{"compound": "BiCo6InN2", "space_group": "P4/mmm", "method": "PBE", "magnetic moment per atom [Bohr magnetons per atom]": 0.57}
{"compound": "tetragonal sodium lanthanum ruthenium oxide NaLaRu₂O₆", "space_group": "P4/mmm", "method": "PBEsol", "DOS near E_F (about ±0.2 eV) [states/eV per atom]": 0.726, "spin polarization near E_F [%]": 13.38, "largest local magnetic moment (spin contribution) [μB]": 0.317}